Relaxed structures from a DFT study of the aqueous cleavage of the Si-C bond of SiF3-CH2OH (a cluster model of a low-k film, as made or after a plasma) by F⁻; 3 further explicit waters

They can include metastable forms and fragments. Learned potentials proposed many of the starting structures.

The reactants' complex (1 C, 4 F, 9 H, 4 O and 1 Si atoms, charge -1, singlet), relaxed in B3LYP-D4 in a continuum of water:
19
pbc="F F F"
O 0.366 1.492 -0.652
C -1.056 1.474 -0.598
Si -1.728 0.535 0.856
F -1.667 1.385 2.21
F -0.968 -0.825 1.196
F -3.268 0.155 0.66
F 1.098 -0.785 -1.488
O 1.814 1.101 1.725
O 2.253 -1.497 0.723
O -1.268 -1.876 -1.744
H 0.684 0.605 -1.014
H -1.496 1.065 -1.525
H -1.423 2.511 -0.511
H 1.335 1.414 0.928
H 2.04 0.175 1.486
H 1.841 -1.269 -0.159
H 3.176 -1.71 0.525
H -0.358 -1.488 -1.637
H -1.375 -2.461 -0.98

The products' complex (1 C, 4 F, 9 H, 4 O and 1 Si atoms, charge -1, singlet), relaxed in B3LYP-D4 in a continuum of water:
19
pbc="F F F"
O -0.643 -1.223 -1.194
C -1.968 -0.718 -1.046
Si -0.023 -0.098 2.436
F 0.89 1.329 2.575
F -1.396 0.804 2.425
F -0.965 -1.502 2.361
F 0.534 -0.571 3.905
O 2.422 1.059 -0.39
O 1.018 0.368 -2.651
O 0.737 -0.531 1.029
H 1.382 0.114 0.643
H -1.963 0.36 -0.808
H -2.499 -0.867 -1.997
H 2.333 2.009 -0.219
H 1.952 0.905 -1.247
H 0.498 1.093 -3.031
H 0.356 -0.213 -2.195
H -2.511 -1.254 -0.249
H -0.154 -1.065 -0.349

An intermediate (1 C, 4 F, 9 H, 4 O and 1 Si atoms, charge -1, singlet), relaxed in B3LYP-D4 in a continuum of water:
19
pbc="F F F"
O -1.484 -1.404 -0.69
C -0.447 -1.389 0.308
Si 1.322 -1.205 -0.32
F 1.954 0.254 -0.75
F 0.849 -1.461 -1.948
F 2.363 -2.465 -0.443
F 1.863 -0.947 1.291
O 0.091 2.421 -0.038
O 0.835 1.434 2.488
O -2.278 1.216 -0.784
H -1.068 -1.616 -1.542
H -0.497 -2.316 0.91
H -0.664 -0.564 1.004
H -0.759 2.006 -0.325
H 0.778 1.908 -0.496
H 0.515 1.836 1.649
H 1.229 0.591 2.197
H -2.054 0.253 -0.824
H -2.547 1.448 -1.685

An intermediate (1 C, 4 F, 9 H, 4 O and 1 Si atoms, charge -1, singlet), relaxed in B3LYP-D4 in a continuum of water:
19
pbc="F F F"
O -0.791 1.519 -0.71
C -0.392 0.25 -1.298
Si 1.495 -0.128 -1.187
F 3.102 -0.604 -0.902
F 1.958 0.855 -2.487
F 1.287 -1.51 -2.165
F 1.729 1.16 -0.047
O -0.523 -0.625 2.312
O 1.142 -1.323 0.393
O -2.445 1.034 1.341
H -0.002 1.86 -0.251
H -0.992 -0.547 -0.827
H -0.686 0.275 -2.361
H -0.931 -1.418 2.693
H 0.49 -1.025 1.1
H 1.967 -1.54 0.856
H -3.224 0.567 1.004
H -1.907 1.264 0.534
H -1.28 -0.063 2

A reactant or product on its own (1 C, 3 F, 3 H, 1 O and 1 Si atoms, singlet), relaxed in B3LYP-D4 in a continuum of water:
9
pbc="F F F"
O -0.193 0.431 1.613
C -0.489 0.531 0.222
Si 0.555 -0.676 -0.704
F 2.118 -0.425 -0.519
F 0.308 -2.189 -0.265
F 0.264 -0.604 -2.269
H -0.731 1.08 2.092
H -1.551 0.31 0.005
H -0.282 1.542 -0.176
